DFT results

When the band of the Si-H stretch of SiH2 bonded to two O (2 modes per cell) at the reacting site after the step O-SiH2(NHtBu)* + H2O → O-SiH2(OH)* + tBuNH2 (earlier: SiH2(NHtBu)2 binds at O-H and loses NHtBu as tBuNH2) on OH-terminated amorphous InGaZnO4 (6.9 OH nm⁻²) (1.2 nm² cell) is calculated with r2SCAN+rVV10 (remark: such values missed their lab check in r2SCAN+rVV10; one small patch, and a learned potential made the glass; the product may have lower forms), the intensity-weighted ⟨ν̃_harm⟩ is 2222 1/cm, the band position with Morse anharmonic correction is 2146 1/cm and the vibrational wavenumber in the harmonic approximation with hydrogen exchanged for deuterium is 1598 1/cm.